Relaxed structures from a DFT study of Cu substituting for Si at the coincidence interface of Si-terminated CoSi2(111) with N-terminated WC-type TaN(0001)

They can include metastable forms and reference structures, such as a clean host or a free molecule. Learned potentials proposed many of the starting structures, and made any amorphous part.

A periodic cell (Co35CuN48Si69Ta36), relaxed in r2SCAN with the first 45 atoms held:
189
Lattice="9.3964 3.255 0 -7.5171 6.51 0 -0.7754 0.2275 25.0582" pbc="T T T"
Ta 1.243 6.477 20.294
Ta -1.62 7.061 20.345
Ta -4.402 7.584 20.32
Ta 0.317 9.251 20.282
Ta 0.34 1.654 20.4
Ta -2.516 2.176 20.389
Ta 5.021 3.206 20.403
Ta 2.19 3.766 20.399
Ta -0.641 4.386 20.411
Ta -3.502 4.877 20.402
Ta -6.312 5.417 20.385
Ta 4.037 5.917 20.4
N -1.221 1.073 21.616
N 5.325 4.849 21.649
N 1.466 8.096 21.562
N -2.223 3.815 21.657
N -5.101 4.271 21.656
N -0.349 6.086 21.668
N -5.903 7.038 21.727
N -1.121 8.677 21.718
N 3.455 2.626 21.77
N 0.604 3.313 21.799
N 2.375 5.402 21.755
N -3.159 6.54 21.75
Si 0.085 7.573 22.545
Si -4.241 7.507 22.83
Si 1.646 4.193 22.98
Si -0.588 0.895 23.198
Si -2.207 4.074 23.346
Si 5.314 4.475 23.313
Si 3.679 7.435 23.266
Co -2.213 6.383 23.612
Co -6.064 6.495 23.664
Co 6.92 2.899 23.793
Co 3.489 3.047 23.754
Co 1.75 6.306 23.801
Co -0.223 3.015 23.899
Co -4.011 3.235 24.411
Si -0.274 5.268 24.539
Si -4.089 5.486 24.519
Si 1.522 8.485 24.531
Si -2.158 1.924 24.7
Si 1.625 2.029 24.684
Si 3.479 5.184 24.723
Si -2.314 8.387 24.719
Si -1.385 6.03 0.987
Si 2.339 6.049 1.033
Si -5.215 6.068 0.992
Si 0.408 9.258 1.048
Si 0.467 2.783 1.108
Si 4.202 2.791 1.094
Si 6.059 5.932 1.457
Co -3.295 4.919 1.697
Co 0.454 4.964 1.785
Co 2.321 8.225 1.764
Co -1.411 1.644 1.899
Co 2.345 1.676 1.866
Co 4.154 4.918 1.937
Co -1.462 8.169 1.871
Si 0.475 0.597 2.649
Si -1.398 3.865 2.633
Si -3.322 7.073 2.616
Si 0.455 7.123 2.585
Si 4.172 7.151 2.617
Si 2.283 3.842 2.666
Si 6.072 3.796 2.709
Si -3.307 4.934 4.085
Si 0.444 4.936 4.119
Si 2.34 8.22 4.112
Si -1.451 1.657 4.198
Si 2.31 1.69 4.168
Si 4.172 4.928 4.216
Si -1.443 8.204 4.17
Co -1.433 3.825 4.922
Co -3.335 7.107 4.895
Co 0.473 7.126 4.86
Co 4.223 7.13 4.896
Co 0.44 0.613 4.959
Co 2.286 3.841 4.971
Co 6.047 3.858 5
Si -1.419 6.036 5.532
Si 4.174 2.769 5.744
Si -5.212 6.032 5.711
Si 2.335 6.043 5.662
Si 0.438 9.287 5.688
Si 0.436 2.754 5.786
Si 6.072 6.024 5.754
Si 0.513 7.177 7.148
Si -1.426 3.791 7.197
Si 2.316 3.834 7.242
Si 4.186 7.108 7.171
Si -3.37 7.189 7.167
Si 0.429 0.623 7.268
Si 6.038 3.873 7.286
Co -1.407 6.095 7.761
Co -5.222 6.005 8.013
Co 2.377 6.044 7.969
Co 0.42 9.292 7.995
Co 4.136 2.771 8.132
Co -3.356 2.787 8.167
Co 0.433 2.784 8.225
Si -3.252 5.032 8.313
Si 0.439 5.036 8.445
Si -1.473 8.166 8.74
Si -1.464 1.635 8.872
Si 2.329 1.599 8.943
Si 4.133 4.919 8.899
Si 2.288 8.17 8.884
Si -1.567 5.906 10.03
Si 2.182 5.859 10.229
Si 0.33 9.156 10.203
Si 4.204 2.774 10.399
Co -3.495 4.712 10.401
Si 5.969 5.719 10.414
Si 0.541 2.26 10.501
Co 0.232 4.492 10.532
Cu -5.56 6.182 10.45
Co -1.459 8.022 11.07
Co -1.5 1.426 11.197
Co 1.839 7.857 11.237
Co 4.026 5.019 11.436
Co 2.614 1.866 11.63
Si -1.749 3.784 11.569
Si -3.376 6.635 11.579
Si 4.096 7.361 11.599
Si 0.112 6.407 11.672
Si 6.03 3.652 12.001
Si 1.69 3.963 12.138
Si -7.433 6.603 12.273
N 5.281 4.771 13.146
N -1.286 8.747 13.105
N -1.21 1.041 13.166
N -2.145 3.81 13.247
N 2.448 5.249 13.181
N -6.062 7.074 13.226
N 1.596 8.245 13.173
N 3.311 2.661 13.289
N -5.044 4.315 13.28
N -0.305 5.998 13.283
N -3.155 6.454 13.267
N 0.641 3.291 13.378
Ta -2.519 2.154 14.502
Ta 4.939 3.208 14.542
Ta -3.461 4.846 14.532
Ta 4.06 5.901 14.502
Ta 1.27 6.532 14.509
Ta -1.59 7.074 14.511
Ta -4.438 7.566 14.524
Ta 0.274 9.211 14.525
Ta 0.284 1.665 14.597
Ta -0.634 4.363 14.575
Ta -6.261 5.404 14.572
Ta 2.186 3.774 14.68
N -1.284 1.089 16.019
N -2.211 3.781 16.015
N -5.026 4.308 16.013
N 5.302 4.866 16.007
N 2.504 5.429 16.035
N -0.322 5.98 16.005
N -3.152 6.494 16.002
N -5.982 7.051 16.04
N 1.553 8.133 16.005
N -1.28 8.674 16.004
N 3.428 2.678 16.058
N 0.6 3.26 16.088
Ta 1.237 6.505 17.433
Ta -1.589 7.045 17.433
Ta 0.292 9.221 17.428
Ta 0.289 1.627 17.482
Ta -2.529 2.168 17.457
Ta 4.997 3.247 17.462
Ta 2.176 3.79 17.5
Ta -0.655 4.34 17.478
Ta -3.468 4.867 17.459
Ta -6.281 5.413 17.456
Ta 4.06 5.955 17.462
Ta -4.405 7.576 17.454
N 1.549 8.131 18.845
N -1.263 1.102 18.884
N 3.441 2.702 18.905
N 0.607 3.267 18.927
N -2.217 3.805 18.919
N -5.043 4.324 18.91
N 5.311 4.864 18.912
N 2.493 5.407 18.892
N -0.342 5.974 18.871
N -3.157 6.491 18.882
N -5.979 7.04 18.899
N -1.269 8.672 18.867

A periodic cell (Co35CuN48Si69Ta36), relaxed in r2SCAN with the first 45 atoms held:
189
Lattice="9.3964 3.255 0 -7.5171 6.51 0 -0.7754 0.2275 25.0582" pbc="T T T"
Ta 1.243 6.477 20.294
Ta -1.62 7.061 20.345
Ta -4.402 7.584 20.32
Ta 0.317 9.251 20.282
Ta 0.34 1.654 20.4
Ta -2.516 2.176 20.389
Ta 5.021 3.206 20.403
Ta 2.19 3.766 20.399
Ta -0.641 4.386 20.411
Ta -3.502 4.877 20.402
Ta -6.312 5.417 20.385
Ta 4.037 5.917 20.4
N -1.221 1.073 21.616
N 5.325 4.849 21.649
N 1.466 8.096 21.562
N -2.223 3.815 21.657
N -5.101 4.271 21.656
N -0.349 6.086 21.668
N -5.903 7.038 21.727
N -1.121 8.677 21.718
N 3.455 2.626 21.77
N 0.604 3.313 21.799
N 2.375 5.402 21.755
N -3.159 6.54 21.75
Si 0.085 7.573 22.545
Si -4.241 7.507 22.83
Si 1.646 4.193 22.98
Si -0.588 0.895 23.198
Si -2.207 4.074 23.346
Si 5.314 4.475 23.313
Si 3.679 7.435 23.266
Co -2.213 6.383 23.612
Co -6.064 6.495 23.664
Co 6.92 2.899 23.793
Co 3.489 3.047 23.754
Co 1.75 6.306 23.801
Co -0.223 3.015 23.899
Co -4.011 3.235 24.411
Si -0.274 5.268 24.539
Si -4.089 5.486 24.519
Si 1.522 8.485 24.531
Si -2.158 1.924 24.7
Si 1.625 2.029 24.684
Si 3.479 5.184 24.723
Si -2.314 8.387 24.719
Si -1.38 6.013 0.987
Si 2.347 6.028 1.036
Si -5.209 6.051 0.994
Si 0.414 9.236 1.049
Si 0.475 2.758 1.111
Si 4.208 2.774 1.095
Si 6.076 5.903 1.455
Co -3.288 4.894 1.697
Co 0.462 4.94 1.786
Co 2.331 8.202 1.768
Co -1.395 1.612 1.909
Co 2.353 1.654 1.87
Co 4.165 4.899 1.943
Co -1.459 8.145 1.873
Si -1.387 3.835 2.63
Si -3.316 7.043 2.629
Si 0.462 7.099 2.582
Si 4.183 7.124 2.631
Si 0.49 0.567 2.666
Si 2.296 3.817 2.668
Si 6.083 3.768 2.712
Si -3.295 4.878 4.09
Si 0.462 4.885 4.121
Si 2.355 8.175 4.117
Si -1.424 1.595 4.208
Si 2.327 1.645 4.171
Si 4.189 4.889 4.226
Si -1.44 8.154 4.172
Co -1.412 3.764 4.923
Co -3.335 7.044 4.917
Co 0.488 7.075 4.856
Co 4.23 7.091 4.92
Co 0.476 0.552 4.988
Co 2.308 3.795 4.976
Co 6.063 3.805 5.002
Si -1.401 5.98 5.51
Si 2.348 5.989 5.688
Si 0.453 9.229 5.685
Si 0.467 2.696 5.786
Si 4.19 2.712 5.755
Si -5.194 5.969 5.779
Si 6.084 5.97 5.754
Si 0.529 7.102 7.147
Si -1.385 3.713 7.198
Si 4.191 7.042 7.201
Si -3.343 7.104 7.189
Si 0.466 0.53 7.285
Si 2.333 3.773 7.255
Si 6.046 3.798 7.293
Co -1.367 6.01 7.697
Co 2.371 5.955 8.007
Co 0.438 9.232 7.982
Co 4.166 2.687 8.13
Co 6.032 5.986 8.139
Co 0.482 2.681 8.221
Co -5.204 5.909 8.195
Si -3.138 4.973 8.356
Si 0.414 4.963 8.548
Si -1.461 1.595 8.836
Si -1.449 8.049 8.789
Si 2.231 8.064 8.846
Si 2.374 1.566 8.919
Si 4.145 4.823 8.915
Cu -1.534 5.814 10.117
Si 0.336 9.191 10.189
Si 2.225 5.788 10.287
Si 4.198 2.612 10.428
Co -3.699 4.668 10.364
Si 6 5.69 10.376
Si -5.529 5.982 10.438
Si 0.536 2.181 10.465
Co 0.408 4.352 10.64
Co -1.374 8.107 11.126
Co -1.48 1.46 11.176
Co 1.891 7.892 11.201
Co 4.105 4.897 11.382
Si -1.814 3.871 11.536
Si -3.199 6.571 11.534
Co 2.462 1.457 11.556
Si 0.1 6.36 11.636
Si 4.057 7.139 11.653
Si 6.056 3.679 12.005
Si 1.97 3.817 12.214
Si -7.479 6.599 12.281
N 5.285 4.785 13.15
N -1.283 8.763 13.117
N -1.228 1.062 13.151
N 3.227 2.721 13.192
N -2.161 3.83 13.23
N -3.153 6.477 13.245
N -6.063 7.093 13.174
N 1.594 8.25 13.171
N 0.654 3.318 13.349
N -5.048 4.305 13.284
N 2.459 5.271 13.251
N -0.29 6.008 13.273
Ta -2.523 2.17 14.499
Ta 4.93 3.218 14.531
Ta -0.636 4.37 14.55
Ta -3.47 4.868 14.523
Ta 4.056 5.915 14.527
Ta 1.271 6.548 14.507
Ta -1.59 7.088 14.5
Ta -4.443 7.589 14.506
Ta 0.274 9.228 14.528
Ta 0.284 1.684 14.579
Ta -6.258 5.421 14.563
Ta 2.165 3.789 14.707
N -1.284 1.1 16.014
N -2.215 3.793 16.005
N -5.029 4.32 16.014
N 5.301 4.869 16.007
N -0.324 5.988 15.996
N -3.155 6.508 15.987
N -5.978 7.064 16.026
N 1.553 8.146 16.003
N -1.285 8.685 15.995
N 3.425 2.686 16.056
N 0.592 3.266 16.087
N 2.501 5.439 16.051
Ta 1.233 6.514 17.433
Ta -1.591 7.051 17.428
Ta -4.406 7.583 17.447
Ta 0.291 9.23 17.426
Ta 0.287 1.632 17.478
Ta -2.53 2.175 17.454
Ta 4.995 3.252 17.459
Ta 2.173 3.795 17.507
Ta -0.659 4.348 17.472
Ta -3.469 4.876 17.454
Ta -6.282 5.422 17.452
Ta 4.059 5.963 17.468
N 1.549 8.136 18.844
N -1.263 1.106 18.882
N 3.441 2.704 18.904
N 0.603 3.27 18.926
N -2.218 3.809 18.916
N -5.044 4.33 18.909
N 5.311 4.867 18.912
N 2.492 5.411 18.894
N -0.344 5.978 18.868
N -3.157 6.495 18.878
N -5.979 7.045 18.896
N -1.27 8.675 18.864

A periodic cell (Co35CuN48Si69Ta36), relaxed in r2SCAN with the first 45 atoms held:
189
Lattice="9.3964 3.255 0 -7.5171 6.51 0 -0.7754 0.2275 25.0582" pbc="T T T"
Ta 1.243 6.477 20.294
Ta -1.62 7.061 20.345
Ta -4.402 7.584 20.32
Ta 0.317 9.251 20.282
Ta 0.34 1.654 20.4
Ta -2.516 2.176 20.389
Ta 5.021 3.206 20.403
Ta 2.19 3.766 20.399
Ta -0.641 4.386 20.411
Ta -3.502 4.877 20.402
Ta -6.312 5.417 20.385
Ta 4.037 5.917 20.4
N -1.221 1.073 21.616
N 5.325 4.849 21.649
N 1.466 8.096 21.562
N -2.223 3.815 21.657
N -5.101 4.271 21.656
N -0.349 6.086 21.668
N -5.903 7.038 21.727
N -1.121 8.677 21.718
N 3.455 2.626 21.77
N 0.604 3.313 21.799
N 2.375 5.402 21.755
N -3.159 6.54 21.75
Si 0.085 7.573 22.545
Si -4.241 7.507 22.83
Si 1.646 4.193 22.98
Si -0.588 0.895 23.198
Si -2.207 4.074 23.346
Si 5.314 4.475 23.313
Si 3.679 7.435 23.266
Co -2.213 6.383 23.612
Co -6.064 6.495 23.664
Co 6.92 2.899 23.793
Co 3.489 3.047 23.754
Co 1.75 6.306 23.801
Co -0.223 3.015 23.899
Co -4.011 3.235 24.411
Si -0.274 5.268 24.539
Si -4.089 5.486 24.519
Si 1.522 8.485 24.531
Si -2.158 1.924 24.7
Si 1.625 2.029 24.684
Si 3.479 5.184 24.723
Si -2.314 8.387 24.719
Si -1.387 6.022 0.987
Si 2.341 6.04 1.034
Si -5.216 6.06 0.991
Si 0.407 9.247 1.049
Si 0.47 2.77 1.108
Si 4.203 2.781 1.093
Si 6.064 5.919 1.456
Co -3.299 4.908 1.694
Co 0.455 4.953 1.782
Co 2.322 8.215 1.766
Co -1.404 1.629 1.901
Co 2.346 1.663 1.868
Co 4.157 4.908 1.937
Co -1.464 8.157 1.873
Si -1.399 3.854 2.623
Si -3.323 7.059 2.631
Si 0.455 7.111 2.583
Si 4.173 7.137 2.622
Si 0.479 0.583 2.662
Si 2.285 3.83 2.658
Si 6.076 3.783 2.707
Si -3.316 4.912 4.083
Si 0.444 4.911 4.117
Si 2.342 8.199 4.115
Si -1.434 1.63 4.202
Si 2.316 1.667 4.165
Si 4.175 4.903 4.215
Si -1.454 8.178 4.173
Co -1.442 3.806 4.907
Co -3.346 7.073 4.922
Co 0.473 7.103 4.857
Co 4.216 7.103 4.905
Co 0.461 0.583 4.983
Co 2.289 3.815 4.959
Co 6.058 3.834 4.994
Si -1.419 6.01 5.529
Si 4.18 2.743 5.738
Si 2.327 6.006 5.669
Si 6.072 5.997 5.743
Si 0.445 9.264 5.686
Si 0.433 2.733 5.77
Si -5.213 5.992 5.752
Si 0.502 7.147 7.14
Si -1.425 3.772 7.175
Si 2.31 3.788 7.242
Si 4.179 7.054 7.174
Si -3.425 7.172 7.216
Si 0.469 0.6 7.308
Si 6.033 3.846 7.282
Co -1.414 6.081 7.754
Co 2.367 6 7.981
Co 0.419 9.271 7.983
Co 4.169 2.773 8.101
Co -5.232 5.876 8.121
Co -3.364 2.768 8.152
Co 0.386 2.795 8.166
Si -3.21 4.992 8.303
Si 0.421 5.019 8.457
Si -1.477 8.147 8.743
Si 2.22 8.105 8.841
Si -1.477 1.615 8.853
Si 4.133 4.876 8.915
Cu 2.299 1.6 9.091
Si -1.523 5.867 10.03
Si 0.323 9.167 10.197
Si 2.214 5.835 10.258
Si 4.123 2.651 10.419
Co -3.547 4.768 10.393
Si 5.977 5.729 10.399
Si -5.49 6.07 10.403
Si 0.483 2.274 10.465
Co 0.302 4.497 10.561
Co -1.432 7.986 11.061
Co -1.524 1.417 11.191
Co 1.941 7.923 11.186
Co 4.053 4.965 11.428
Si -1.732 3.773 11.561
Si -3.272 6.667 11.585
Si 4.128 7.215 11.63
Co 2.463 1.558 11.691
Si 0.171 6.438 11.668
Si 5.974 3.628 11.964
Si 1.836 3.861 12.17
Si -7.465 6.625 12.28
N 5.285 4.772 13.149
N -1.291 8.75 13.097
N -1.213 1.06 13.17
N 3.242 2.687 13.246
N -2.145 3.817 13.239
N 2.463 5.257 13.204
N -6.064 7.092 13.21
N 1.604 8.255 13.157
N -5.031 4.313 13.284
N -0.288 6.012 13.268
N -3.148 6.464 13.273
N 0.652 3.298 13.372
Ta -2.521 2.158 14.496
Ta 4.934 3.209 14.531
Ta -3.459 4.856 14.531
Ta 4.059 5.908 14.513
Ta 1.277 6.54 14.507
Ta -1.585 7.079 14.507
Ta -4.438 7.578 14.531
Ta 0.275 9.217 14.518
Ta 0.285 1.674 14.6
Ta -0.631 4.369 14.559
Ta -6.258 5.41 14.566
Ta 2.175 3.783 14.696
N -1.286 1.092 16.016
N -2.209 3.786 16.011
N -5.026 4.314 16.013
N 5.302 4.865 16.005
N 2.504 5.436 16.043
N -0.32 5.984 16
N -3.15 6.5 15.999
N -5.978 7.056 16.038
N 1.555 8.14 16.002
N -1.281 8.68 15.998
N 3.427 2.681 16.059
N 0.598 3.263 16.091
Ta 1.237 6.51 17.432
Ta -1.588 7.048 17.431
Ta 0.292 9.225 17.425
Ta 0.288 1.629 17.483
Ta -2.529 2.171 17.454
Ta 4.997 3.249 17.459
Ta 2.176 3.793 17.505
Ta -0.655 4.344 17.475
Ta -3.466 4.87 17.458
Ta -6.28 5.416 17.454
Ta 4.061 5.959 17.464
Ta -4.404 7.579 17.454
N 1.55 8.133 18.844
N -1.263 1.104 18.883
N 3.443 2.704 18.905
N 0.606 3.269 18.928
N -2.217 3.806 18.918
N -5.043 4.327 18.909
N 5.312 4.865 18.912
N 2.494 5.41 18.893
N -0.342 5.976 18.87
N -3.156 6.493 18.881
N -5.979 7.042 18.899
N -1.269 8.674 18.865

A periodic cell (Co35CuN48Si69Ta36), relaxed in r2SCAN with the first 45 atoms held:
189
Lattice="9.3964 3.255 0 -7.5171 6.51 0 -0.7754 0.2275 25.0582" pbc="T T T"
Ta 1.243 6.477 20.294
Ta -1.62 7.061 20.345
Ta -4.402 7.584 20.32
Ta 0.317 9.251 20.282
Ta 0.34 1.654 20.4
Ta -2.516 2.176 20.389
Ta 5.021 3.206 20.403
Ta 2.19 3.766 20.399
Ta -0.641 4.386 20.411
Ta -3.502 4.877 20.402
Ta -6.312 5.417 20.385
Ta 4.037 5.917 20.4
N -1.221 1.073 21.616
N 5.325 4.849 21.649
N 1.466 8.096 21.562
N -2.223 3.815 21.657
N -5.101 4.271 21.656
N -0.349 6.086 21.668
N -5.903 7.038 21.727
N -1.121 8.677 21.718
N 3.455 2.626 21.77
N 0.604 3.313 21.799
N 2.375 5.402 21.755
N -3.159 6.54 21.75
Si 0.085 7.573 22.545
Si -4.241 7.507 22.83
Si 1.646 4.193 22.98
Si -0.588 0.895 23.198
Si -2.207 4.074 23.346
Si 5.314 4.475 23.313
Si 3.679 7.435 23.266
Co -2.213 6.383 23.612
Co -6.064 6.495 23.664
Co 6.92 2.899 23.793
Co 3.489 3.047 23.754
Co 1.75 6.306 23.801
Co -0.223 3.015 23.899
Co -4.011 3.235 24.411
Si -0.274 5.268 24.539
Si -4.089 5.486 24.519
Si 1.522 8.485 24.531
Si -2.158 1.924 24.7
Si 1.625 2.029 24.684
Si 3.479 5.184 24.723
Si -2.314 8.387 24.719
Si -1.384 6.022 0.986
Si 2.343 6.046 1.033
Si -5.214 6.063 0.994
Si 0.406 9.247 1.048
Si 0.472 2.773 1.11
Si 4.202 2.785 1.097
Si 6.067 5.922 1.458
Co -3.294 4.91 1.698
Co 0.462 4.957 1.782
Co 2.322 8.22 1.766
Co -1.403 1.629 1.902
Co 2.347 1.667 1.873
Co 4.158 4.915 1.939
Co -1.466 8.154 1.872
Si -1.392 3.856 2.619
Si -3.324 7.061 2.637
Si 0.456 7.114 2.588
Si 4.173 7.144 2.627
Si 0.48 0.588 2.669
Si 2.289 3.833 2.67
Si 6.075 3.781 2.7
Si -3.304 4.913 4.09
Si 0.456 4.922 4.115
Si 2.335 8.209 4.115
Si -1.439 1.631 4.203
Si 2.316 1.671 4.176
Si 4.176 4.922 4.222
Si -1.45 8.171 4.172
Co -1.416 3.809 4.895
Co -3.344 7.076 4.931
Co 0.476 7.106 4.865
Co 4.209 7.134 4.91
Co 0.455 0.588 4.992
Co 2.295 3.824 4.978
Co 6.049 3.822 4.979
Si -1.411 6.004 5.543
Si 2.337 6.023 5.678
Si 6.079 6.003 5.704
Si 0.435 9.265 5.692
Si 0.444 2.734 5.786
Si 4.179 2.747 5.756
Si -5.214 6.014 5.78
Si 0.513 7.136 7.149
Si -1.407 3.772 7.166
Si 4.175 7.098 7.19
Si -3.37 7.159 7.206
Si 0.43 0.591 7.301
Si 2.32 3.804 7.251
Si 6.043 3.836 7.271
Co -1.402 6.072 7.775
Co -3.338 2.771 7.998
Co 2.381 5.988 7.997
Co 0.423 9.253 7.997
Co 4.14 2.753 8.141
Co 0.422 2.754 8.228
Co -5.218 5.996 8.2
Si -3.222 4.96 8.309
Si 0.436 5.006 8.477
Si 2.249 8.105 8.839
Si -1.476 8.153 8.76
Si -1.526 1.626 8.899
Si 2.323 1.65 8.949
Si 4.19 4.914 8.933
Si -1.563 5.907 10.05
Si 0.34 9.161 10.21
Si 2.17 5.804 10.274
Si 4.158 2.734 10.43
Co -3.594 4.865 10.395
Cu 5.9 5.661 10.401
Si 0.479 2.307 10.492
Si -5.519 6.052 10.452
Co 0.202 4.506 10.568
Co -1.461 8.041 11.084
Co -1.416 1.379 11.221
Co 1.98 7.91 11.176
Si -1.927 3.732 11.533
Co 2.469 1.623 11.568
Co 3.854 4.919 11.596
Si -3.286 6.701 11.599
Si 4.199 7.155 11.621
Si 0.148 6.474 11.658
Si 6.011 3.701 11.968
Si 1.771 3.871 12.136
Si -7.449 6.602 12.292
N -1.287 8.771 13.093
N -1.214 1.057 13.183
N 3.258 2.681 13.245
N -2.17 3.806 13.242
N 5.278 4.772 13.173
N 2.465 5.258 13.191
N -6.058 7.091 13.202
N 1.61 8.25 13.153
N -5.029 4.301 13.28
N -0.286 6.022 13.261
N -3.155 6.465 13.279
N 0.643 3.3 13.367
Ta -2.521 2.157 14.512
Ta 4.937 3.208 14.534
Ta -0.638 4.37 14.549
Ta -3.461 4.856 14.537
Ta 4.057 5.908 14.521
Ta 1.273 6.537 14.507
Ta -1.586 7.08 14.505
Ta -4.44 7.581 14.524
Ta 0.278 9.214 14.519
Ta 0.285 1.675 14.596
Ta -6.253 5.409 14.562
Ta 2.175 3.781 14.683
N -1.283 1.091 16.018
N -2.21 3.787 16.013
N -5.026 4.311 16.015
N 5.302 4.865 16.012
N 2.502 5.433 16.04
N -0.321 5.982 15.997
N -3.151 6.502 16
N -5.978 7.055 16.035
N 1.556 8.138 16.001
N -1.28 8.678 15.998
N 3.424 2.682 16.055
N 0.596 3.265 16.084
Ta 1.236 6.509 17.431
Ta -1.589 7.047 17.43
Ta 0.293 9.224 17.425
Ta 0.289 1.629 17.48
Ta -2.528 2.17 17.458
Ta 4.996 3.248 17.46
Ta 2.175 3.792 17.501
Ta -0.655 4.344 17.472
Ta -3.467 4.871 17.459
Ta -6.281 5.416 17.453
Ta 4.059 5.957 17.466
Ta -4.405 7.579 17.452
N 1.55 8.133 18.843
N -1.262 1.103 18.883
N 3.442 2.704 18.904
N 0.606 3.269 18.926
N -2.217 3.807 18.918
N -5.044 4.326 18.91
N 5.311 4.864 18.913
N 2.493 5.409 18.893
N -0.342 5.975 18.869
N -3.156 6.493 18.881
N -5.979 7.042 18.898
N -1.269 8.673 18.865

A periodic cell (Co35CuN48Si69Ta36), relaxed in r2SCAN with the first 45 atoms held:
189
Lattice="9.3964 3.255 0 -7.5171 6.51 0 -0.7754 0.2275 25.0582" pbc="T T T"
Ta 1.243 6.477 20.294
Ta -1.62 7.061 20.345
Ta -4.402 7.584 20.32
Ta 0.317 9.251 20.282
Ta 0.34 1.654 20.4
Ta -2.516 2.176 20.389
Ta 5.021 3.206 20.403
Ta 2.19 3.766 20.399
Ta -0.641 4.386 20.411
Ta -3.502 4.877 20.402
Ta -6.312 5.417 20.385
Ta 4.037 5.917 20.4
N -1.221 1.073 21.616
N 5.325 4.849 21.649
N 1.466 8.096 21.562
N -2.223 3.815 21.657
N -5.101 4.271 21.656
N -0.349 6.086 21.668
N -5.903 7.038 21.727
N -1.121 8.677 21.718
N 3.455 2.626 21.77
N 0.604 3.313 21.799
N 2.375 5.402 21.755
N -3.159 6.54 21.75
Si 0.085 7.573 22.545
Si -4.241 7.507 22.83
Si 1.646 4.193 22.98
Si -0.588 0.895 23.198
Si -2.207 4.074 23.346
Si 5.314 4.475 23.313
Si 3.679 7.435 23.266
Co -2.213 6.383 23.612
Co -6.064 6.495 23.664
Co 6.92 2.899 23.793
Co 3.489 3.047 23.754
Co 1.75 6.306 23.801
Co -0.223 3.015 23.899
Co -4.011 3.235 24.411
Si -0.274 5.268 24.539
Si -4.089 5.486 24.519
Si 1.522 8.485 24.531
Si -2.158 1.924 24.7
Si 1.625 2.029 24.684
Si 3.479 5.184 24.723
Si -2.314 8.387 24.719
Si -1.387 6.016 0.986
Si 2.339 6.034 1.036
Si -5.215 6.054 0.993
Si 0.41 9.241 1.049
Si 0.469 2.765 1.109
Si 4.203 2.777 1.094
Si 6.065 5.909 1.454
Co -3.296 4.896 1.693
Co 0.451 4.946 1.785
Co 2.323 8.207 1.769
Co -1.402 1.621 1.902
Co 2.347 1.659 1.867
Co 4.155 4.903 1.937
Co -1.463 8.148 1.871
Si -1.398 3.842 2.636
Si -3.322 7.045 2.62
Si 0.455 7.103 2.59
Si 4.173 7.128 2.633
Si 0.481 0.574 2.664
Si 2.283 3.824 2.661
Si 6.076 3.774 2.699
Si -3.306 4.89 4.085
Si 0.44 4.904 4.119
Si 2.339 8.186 4.119
Si -1.431 1.618 4.201
Si 2.316 1.652 4.167
Si 4.172 4.902 4.218
Si -1.449 8.161 4.173
Co -1.433 3.785 4.93
Co -3.342 7.048 4.9
Co 0.474 7.087 4.868
Co 4.215 7.106 4.922
Co 0.459 0.569 4.987
Co 2.282 3.806 4.957
Co 6.057 3.826 4.976
Si -1.42 5.997 5.556
Si 4.179 2.722 5.708
Si 2.331 5.997 5.681
Si 0.436 9.247 5.683
Si 0.444 2.713 5.785
Si -5.206 5.99 5.766
Si 6.066 5.984 5.753
Si -1.414 3.724 7.207
Si 2.316 3.77 7.234
Si -3.357 7.121 7.177
Si 0.494 7.114 7.156
Si 4.17 7.06 7.2
Si 0.457 0.567 7.29
Si 6.054 3.823 7.26
Co -1.396 6.016 7.793
Co 4.177 2.72 7.997
Co 2.37 5.957 7.997
Co 0.436 9.249 7.978
Co 0.449 2.706 8.234
Co -5.215 5.961 8.171
Co 6.013 5.986 8.153
Si -3.221 4.955 8.331
Si 0.439 4.958 8.496
Si -1.476 8.122 8.767
Si 2.24 8.076 8.828
Si -1.491 1.602 8.859
Si 2.399 1.64 8.992
Si 4.134 4.782 8.96
Si -1.505 5.835 10.066
Si 0.345 9.18 10.182
Si 2.225 5.793 10.273
Cu 4.165 2.593 10.437
Co -3.545 4.776 10.421
Si 5.941 5.724 10.407
Si -5.522 5.978 10.402
Si 0.443 2.247 10.478
Co 0.321 4.443 10.605
Co -1.287 7.928 11.104
Co -1.559 1.415 11.207
Co 1.91 7.894 11.188
Co 4.021 5.019 11.521
Co 2.248 1.351 11.593
Si -1.753 3.757 11.566
Si -3.258 6.762 11.551
Si 4.121 7.205 11.647
Si 0.213 6.366 11.698
Si 5.916 3.588 11.947
Si 1.93 3.784 12.196
Si -7.473 6.607 12.269
N -1.275 8.748 13.116
N -1.204 1.056 13.166
N 3.217 2.732 13.181
N -2.151 3.818 13.243
N 5.287 4.768 13.154
N 2.479 5.271 13.213
N -3.15 6.489 13.244
N -6.066 7.078 13.213
N 1.606 8.248 13.166
N -5.032 4.327 13.291
N -0.282 5.994 13.29
N 0.658 3.308 13.366
Ta -2.521 2.158 14.495
Ta 4.936 3.212 14.532
Ta -3.458 4.872 14.523
Ta 4.062 5.916 14.519
Ta 1.278 6.541 14.516
Ta -1.588 7.083 14.504
Ta -4.439 7.593 14.509
Ta 0.279 9.219 14.524
Ta 0.286 1.677 14.595
Ta -0.633 4.366 14.563
Ta -6.257 5.416 14.57
Ta 2.171 3.793 14.701
N -1.285 1.095 16.015
N -2.213 3.789 16.009
N -5.023 4.319 16.014
N 5.303 4.866 16.003
N 2.507 5.441 16.048
N -0.32 5.984 16.004
N -3.152 6.507 15.989
N -5.975 7.061 16.033
N 1.555 8.143 16.007
N -1.281 8.681 15.997
N 3.426 2.687 16.055
N 0.596 3.264 16.092
Ta 1.236 6.512 17.435
Ta -1.589 7.05 17.43
Ta -4.404 7.582 17.448
Ta 0.292 9.227 17.426
Ta 0.289 1.631 17.482
Ta -2.528 2.173 17.454
Ta 4.996 3.251 17.459
Ta 2.176 3.795 17.506
Ta -0.656 4.346 17.476
Ta -3.466 4.874 17.455
Ta -6.279 5.42 17.455
Ta 4.062 5.962 17.467
N 1.55 8.135 18.845
N -1.263 1.105 18.883
N 3.443 2.704 18.904
N 0.606 3.269 18.927
N -2.217 3.808 18.917
N -5.042 4.329 18.909
N 5.312 4.866 18.912
N 2.494 5.411 18.894
N -0.342 5.977 18.87
N -3.157 6.495 18.879
N -5.978 7.044 18.898
N -1.269 8.675 18.865
